First-principles data

Formula & Space group & Functional & Remark & Result \\
\hline
rhombohedral Cr1 F6 Mg1 & R3̄, #148 & r²SCAN+U & - & average spin moment per Cr atom including induced moments 2 Bohr magnetons \\
monoclinic Br3 Cl1 Tc1 & Cc, #9 & r²SCAN+rVV10 & - & average spin moment per Tc atom including induced moments 3 Bohr magnetons \\
florenskyite (TiFeP) & - & r²SCAN & - & average spin moment per Fe atom including induced moments 1.79 Bohr magnetons \\
monoclinic Ag2 Ir1 O4 & C2/m, #12 & r²SCAN & - & average spin moment per Ir atom including induced moments 0.82 Bohr magnetons \\
monoclinic Ir3 Ni1 & C2/m, #12 & r²SCAN & - & average spin moment per Ni atom including induced moments 1.02 Bohr magnetons \\
trigonal Cl6 Ir1 Ni1 Tl1 & P312, #149 & r²SCAN+U+rVV10 & - & average spin moment per Ni atom including induced moments 2 Bohr magnetons \\
trigonal Cl6 K1 Li1 Ru1 & P3̄1c, #163 & r²SCAN+rVV10 & - & average spin moment per Ru atom including induced moments 2 Bohr magnetons \\
orthorhombic Br4 Cs1 Fe1 & Pnma, #62 & r²SCAN+U+rVV10 & - & average spin moment per Fe atom including induced moments 5 Bohr magnetons \\
tetragonal Cr1 Mo2 Si1 & P4₂/mmc, #131 & r²SCAN & With all its spins parallel, the crystal lies 177 meV per spin above this order in r2SCAN, which is far less than in the model. So its spins don't follow the model, and none of these values can be relied on & average spin moment per Cr atom including induced moments 1.74 Bohr magnetons \\
beta-Ni₂P₂O₇ & - & r²SCAN+U & - & average spin moment per Ni atom including induced moments 2 Bohr magnetons \\
monoclinic F6 Nb1 Sn1 & C2/m, #12 & r²SCAN & - & average spin moment per Nb atom including induced moments 1 Bohr magnetons \\
Mg2CoCr3S8 & R-3m & r²SCAN & - & average spin moment per Cr atom including induced moments 3 Bohr magnetons \\
V2WMn3 & P4/mmm & r²SCAN & may be wrong, to judge by measurements & average spin moment per V atom including induced moments 2.1 Bohr magnetons \\
monoclinic Cl8 Mn1 Pb1 Sr2 & P2/m, #10 & r²SCAN+U+rVV10 & - & average spin moment per Mn atom including induced moments 5 Bohr magnetons \\
monoclinic Fe1 Mn1 O6 Si2 & C2/c, #15 & r²SCAN+U & - & average spin moment per Mn atom including induced moments 5 Bohr magnetons; average spin moment per Fe atom including induced moments 4 Bohr magnetons \\
tetragonal Cr1 Ir1 Rh1 & I4mm, #107 & r²SCAN & - & average spin moment per Cr atom including induced moments 1.89 Bohr magnetons \\
RbPbVBr6 & C2 & r²SCAN+U+rVV10 & - & average spin moment per V atom including induced moments 2 Bohr magnetons \\
monoclinic Ge1 Rb1 Se3 V1 & P2₁/m, #11 & r²SCAN+rVV10 & - & average spin moment per V atom including induced moments 2 Bohr magnetons \\
Ba3SrRu2O9 & P-3m1 & r²SCAN & - & average spin moment per Ru atom including induced moments 2.74 Bohr magnetons \\
Rb3KVCl6 & R-3c & r²SCAN+U+rVV10 & - & average spin moment per V atom including induced moments 3 Bohr magnetons \\
orthorhombic Ga1 Ni3 V2 & Cmmm, #65 & r²SCAN & - & average spin moment per V atom including induced moments 2.14 Bohr magnetons \\
monoclinic Ca1 Cu1 O3 Sr1 & C2/m, #12 & r²SCAN & - & average spin moment per Cu atom including induced moments 0.58 Bohr magnetons \\
Sr3LaFe4O12 & Im-3m & r²SCAN & - & average spin moment per Fe atom including induced moments 4.06 Bohr magnetons \\
InCrSbO6 & P42nm & r²SCAN+U & - & average spin moment per Cr atom including induced moments 2 Bohr magnetons \\